First-principles data

Within r2SCAN meta-GGA, Cs6TlGaSb4 in P21/m, no. 11 is found to have an average volume per atom of 50.8 Å3/atom.

Within r2SCAN meta-GGA, LiTi4O5 in I4/m is found to have an average volume per atom of 9.2 Å3/atom.

Within r2SCAN meta-GGA, ordered Hg0.5Cd0.5I2 in P-1, no. 2 is found to have a modulus of rigidity (G) of 5 GPa and a Young's modulus (Y) of 13 GPa.

Ru2Si in Pnma, no. 62 was studied in r2SCAN meta-GGA, where its line resistivity at 8 nm linewidth and 300 K (square cross-section, r2SCAN with any spin-orbit coupling correction) equals 35.0 uOhm cm, its electron Drude lifetime τD at T = 300 K from r2SCAN, with spin–orbit correction if any equals 9.4 fs, its r2SCAN Ziman electron-phonon resistivity at 77 K, SOC-corrected where applicable equals 5.24 uOhm cm, its unscreened plasma frequency (r2SCAN, spin-orbit corrected where applicable) equals 3.64 eV, its relative increase in electron-phonon resistivity with temperature at 300 K in r²SCAN (spin-orbit correction included, if any) equals 0.376 % per K and its ρ_max/ρ_min over directions (r2SCAN, SOC-corrected where applicable) equals 2.19.